DFT results

## Cs$_4$CdBi$_2$ in P4$_2$/mnm, No. 136
r2SCAN+rVV10 results
net magnetization: 0.00 μB/atom